DFT results

| crystal | symmetry | system | method | remark | result |
|---|---|---|---|---|---|
| GaNi4Zr2Sb | No. 164 | - | HSE03+SOC | - | density of states within about 0.2 eV of the Fermi level 0.438 states/eV per atom |
| cupric selenide | No. 63 | - | DFT-PBEsol | - | density of states within about 0.4 eV of the Fermi level 0.415 states/eV per atom |
| Sc2ZrZn | P4/mmm | neutral Zr-on-Zn antisite, 32-atom cell | DFT-HSE06 | - | density of states within about 0.4 eV of the Fermi level 0.917 states/eV per atom |
| Ta2Ti2C3 | No. 12 | (001) face, 10.4-Å-thick slab | DFT-HSE06 | - | density of states within about 0.2 eV of the Fermi level 0.303 states/eV per atom |
| tetragonal Cu3AsS4 | - | rhodium atom occupying an arsenic lattice site, 1/4 substitution | DFT-PBEsol | - | density of states within about 0.4 eV of the Fermi level 0.328 states/eV per atom |
| Cu3AsS2Se2 | No. 42 | tungsten atom occupying an arsenic lattice site, 1/4 substitution | PET-OMAD-S (machine-learned potential) | - | substitution energy -0.26 eV |
| Zr4Mg3 | - | (101) slab, ≈9-Å-thick layer, film plane {771} in the underlying cubic frame, outermost Mg exchanged for In | DFT-r2SCAN | - | density of states within about 0.2 eV of the Fermi level 0.962 states/eV per atom |
| Cu3AgRu2 | No. 38 | (010) face, 3.8-Å-thick slab | DFT-HSE06 | - | work function 4.22 eV |
| SnLa2I2 | No. 164 | 2D sheet, 2L | HSE06+D3 | - | electron affinity 4.16 eV |
| In2NiCa | No. 63 | (001) face, 3.8-Å-thick slab | DFT-r2SCAN | - | density of states within about 0.2 eV of the Fermi level 1.044 states/eV per atom |
| IrBa2O4 | No. 139 | - | HSEsol | - | density of states within about 0.4 eV of the Fermi level 0.360 states/eV per atom |
| Bi2AuPd3Sb6 | No. 148 | neutral gold on the bismuth site, 48-atom supercell, elemental reference states | DFT-HSE06 | doubtful: it includes the strain energy of another functional's geometry | defect formation energy 0.78 eV |